Simulation summary

| Crystal | Symmetry | Theory | Result | lab value |
|---|---|---|---|---|
| VWCrRh9 | R3m | r2SCAN | local magnetic moment on V -0.37 μ_B; local magnetic moment on Cr 2.70 μ_B | - |
| BaNiPuSe3 | Cmcm, No. 63 | r2SCAN+rVV10 | local magnetic moment on Ni -0.77 μ_B; local magnetic moment on Pu 4.61 μ_B | - |
| Rb2NiNp3O12 | R-3m | r2SCAN | local magnetic moment on Ni 1.59 μ_B | - |
| BiCr2O8W | Cmmm, No. 65 | r2SCAN+U | local magnetic moment on W 0.04 μ_B | - |
| Ga4IrNi3 | I4/mmm, No. 139 | r2SCAN | local magnetic moment on Ir 0.10 μ_B | - |
| spinel mercury thiochromite | - | r2SCAN | local magnetic moment on Cr 2.80 μ_B; local magnetic moment on S -0.07 μ_B | ordered moment = 2.71 μB (for Cr, 4.2 K) |
| Ag6F12Re | R-3, No. 148 | r2SCAN | local magnetic moment on Ag -0.15 μ_B; local magnetic moment on Re 1.13 μ_B | - |
| AlO6PdSr2 | R-3m, No. 166 | r2SCAN | local magnetic moment on Pd 0.23 μ_B | - |
| AgCo2Ti3 | P4/mmm, No. 123 | r2SCAN | local magnetic moment on Co 1.33 μ_B; local magnetic moment on Ag 0.04 μ_B | - |
| CrTiW | I4mm, No. 107 | r2SCAN | local magnetic moment on Ti -0.05 μ_B; local magnetic moment on W -0.06 μ_B; local magnetic moment on Cr 0.33 μ_B | - |
| Ba3BiO9Rh2 | P-3m1, No. 164 | r2SCAN | local magnetic moment on Rh 0.76 μ_B | - |
| AlCa4Ga | F-43m, No. 216 | r2SCAN | local magnetic moment on Ga 0.19 μ_B | - |
| Co2Fe | P-3m1, No. 164 | r2SCAN | local magnetic moment on Fe 3.00 μ_B | - |
| MoNi2Pt9 | P4/mmm, No. 123 | r2SCAN | local magnetic moment on Mo 0.42 μ_B; local magnetic moment on Ni 1.19 μ_B | - |
| Br4NaPa | C2/m, No. 12 | r2SCAN+rVV10 | local magnetic moment on Pa 1.47 μ_B | - |
| InLa12Si5 | Immm, No. 71 | r2SCAN | local magnetic moment on In -0.04 μ_B | - |
| CoNi2Si | P21/m, No. 11 | r2SCAN | local magnetic moment on Co 1.24 μ_B; local magnetic moment on Si -0.03 μ_B | - |
| MgMnInS4 | Imma | r2SCAN | local magnetic moment on Mn 3.82 μ_B | - |
| Cl8Cu2MnPb | P-1, No. 2 | r2SCAN+U+rVV10 | local magnetic moment on Cu -0.44 μ_B; local magnetic moment on Mn 4.03 μ_B | - |
| Mn2I3Br | P3m1 | r2SCAN+U+rVV10 | local magnetic moment on Br -0.05 μ_B | - |
| CMgY3 | Pm-3m, No. 221 | r2SCAN | local magnetic moment on Y 0.07 μ_B; local magnetic moment on Mg 0.22 μ_B; local magnetic moment on C -0.05 μ_B | - |
| FeNi5Pd2 | I4/mmm, No. 139 | r2SCAN | local magnetic moment on Fe 3.17 μ_B; local magnetic moment on Pd 0.21 μ_B | - |
| Co6Fe5Ir | Cmmm, No. 65 | r2SCAN | local magnetic moment on Ir 0.82 μ_B | - |
| Li3PaPu3S8 | R-3m, No. 166 | r2SCAN | local magnetic moment on Pa 0.67 μ_B; local magnetic moment on Pu 4.79 μ_B | - |